rSCAN predicts that Ba₂HfReO₆ (P4/mmm) has an electronic density of states near the Fermi level (within about 0.2 eV) of 0.262 states/eV per atom.
DFT-r2SCAN predicts that Ti2HfCN2 (Imm2) (+1% uniaxial strain along [100], other dimensions held) has an electronic density of states near the Fermi level (within about 0.2 eV) of 0.356 states/eV per atom.
LAK predicts that L12 Pd₃Sn (with the lattice vectors of Pd₃Ga) (remark: doubtful) has an electronic density of states near the Fermi level (within about 0.2 eV) of 0.194 states/eV per atom.
DFT-PBEsol predicts that perovskite Sc₃AlN has an electronic density of states near the Fermi level (within about 0.2 eV) of 0.457 states/eV per atom.